When the reaction [C2H3O2]* + Mo(NtBu)2(NMe2)2 → NMe2* + [C2H3O2]Mo(NtBu)2(NMe2) (Mo(NtBu)2(NMe2)2 = bis(tert-butylimido)bis(dimethylamido)molybdenum) at a full inhibitor layer of acetic acid (bound by AcOH + OH* → C2H3O2* + H2O; 3.4 per nm²), less one molecule per cell, on amorphous SiO2 with 4.1 OH per nm² (1.45 nm² cell, gas at 10 Pa) is calculated with transition-state theory on ωB97M-V//r²SCAN+rVV10 (remark: not checked against measurements; an unconfirmed saddle; one patch of a glass that a learned potential made; the separated products may be too high; the slab has a lower form; with estimated vibrations), the log10 of the net rate per site in s⁻¹ at 150 °C, for this reaction in the absence of competing ones is -2.0, the log10 of the net rate per site in s⁻¹ at 250 °C, for this reaction in the absence of competing ones is -2.3 and the log10 of the net rate per site in s⁻¹ at 350 °C, for this reaction in the absence of competing ones is -2.5.